Calculated properties

amorphous InGaZnO$_4$ containing an H_i defect, mean over 9 sites with 2 In around the site; HSE (remark: a learned potential made the glass; not checked against measurements; in r2SCAN it would probably ionise first at some sites); min. hopping barrier (single hop), H moving among metals, charge state -1: 0.84 eV
molecule of O$_2$ occupying an interstice in an amorphous oxide of In and Ga in the atomic ratio 1:1, mean over sites beside voids; DD-PBE0 (remark: a learned potential made the glass; not checked against measurements; only 4 of 8 sites gave a value; it may sooner change its charge at most sites; a lower hop is often missed; one hop doesn't show how mobile it is; the sites that gave a value needn't be typical); E$_{mig}$ of the lowest-barrier single jump of O$_2$ at q = 0: 2.63 eV
interstitial N$_2$ in an amorphous In–Ga–Zn oxide with atomic ratio In:Ga:Zn = 5:1:6, mean over sites beside voids; HSE (remark: a learned potential made the glass; not checked against measurements; a lower hop is often missed; one hop doesn't show how mobile it is); E$_{mig}$ of the lowest-barrier single jump of N$_2$ at q = 0: 1.74 eV
O vacancy in amorphous Sn–Zn–O with a cation ratio Sn:Zn of 1:2, mean over 5 sites with 1 Sn + 3 Zn around the O site; HSE (remark: a learned potential made the glass; not checked against measurements); lowest vacancy hopping barrier for a single hop in the +2 charge state: 0.36 eV
O at an interstitial site in amorphous In-Zn oxide (In:Zn = 1:2 at. ratio), mean over sites; r²SCAN (remark: a learned potential made the glass; not checked against measurements; it may sooner change its charge at most sites; a lower hop is often missed); lowest single-hop barrier (charge 0, the O-O bond passes to another pair of O): 1.04 eV